Simulation summary

| Formula | Space group | Theory | Result |
|---|---|---|---|
| NbNiB | Cmcm | DFT-r2SCAN | Drude plasma energy 3.4 eV; rms electron speed at E_F 0.35 ×10⁶ m/s; ω_log 21 meV; λ-weighted rms phonon frequency √⟨ω²⟩ 29 meV; λ⟨ω²⟩ 250 meV²; phonon energy at 50% of the integrated e-ph coupling strength λ 21 meV |
| Ta3AlC2 | P63/mmc | DFT-r2SCAN | Drude plasma energy 1.7 eV; rms electron speed at E_F 0.48 ×10⁶ m/s; Fermi-level density of states g(E_F) summed over spin 0.06 per eV per atom; electron-phonon coupling strength 0.08; electron–phonon transport coupling constant λ_tr 0.07; λ_tr-weighted median phonon energy 18 meV |
| MgPdAgIn | F4̄3m | DFT-r2SCAN | Drude plasma energy 8.2 eV; rms electron speed at E_F 1.26 ×10⁶ m/s; ω_log 9.9 meV; λ-weighted rms phonon frequency √⟨ω²⟩ 13 meV; λ⟨ω²⟩ 59 meV²; phonon energy at 50% of the integrated e-ph coupling strength λ 9.4 meV |
| LaIrIn5 | P4/mmm | PBEsol + SOC | Drude plasma energy 4.4 eV; rms electron speed at E_F 0.71 ×10⁶ m/s; Fermi-level density of states g(E_F) summed over spin 0.35 per eV per atom; electron-phonon coupling strength 0.27; electron–phonon transport coupling constant λ_tr 0.27; λ_tr-weighted median phonon energy 11 meV |
| SrCoSi | P4/nmm | DFT-r2SCAN | Drude plasma energy 3.3 eV; rms electron speed at E_F 0.46 ×10⁶ m/s; Fermi-level density of states g(E_F) summed over spin 0.46 per eV per atom; electron-phonon coupling strength 0.17; electron–phonon transport coupling constant λ_tr 0.18; λ_tr-weighted median phonon energy 19 meV |
| WN | Pm-3m | PBEsol + SOC | Drude plasma energy 5.5 eV; rms electron speed at E_F 0.64 ×10⁶ m/s; ω_log 22 meV; λ-weighted rms phonon frequency √⟨ω²⟩ 34 meV; λ⟨ω²⟩ 620 meV²; phonon energy at 50% of the integrated e-ph coupling strength λ 18 meV |
| BaCuAl6 | P4/mmm | DFT-r2SCAN | Drude plasma energy 4.6 eV; rms electron speed at E_F 0.72 ×10⁶ m/s; Fermi-level density of states g(E_F) summed over spin 0.31 per eV per atom; electron-phonon coupling strength 0.34; electron–phonon transport coupling constant λ_tr 0.35; λ_tr-weighted median phonon energy 22 meV |
| Ca₄Cu₃Zn | Pmm2 | DFT-r2SCAN | Drude plasma energy 4.3 eV; rms electron speed at E_F 0.54 ×10⁶ m/s; ω_log 12 meV; λ-weighted rms phonon frequency √⟨ω²⟩ 15 meV; λ⟨ω²⟩ 58 meV²; phonon energy at 50% of the integrated e-ph coupling strength λ 13 meV |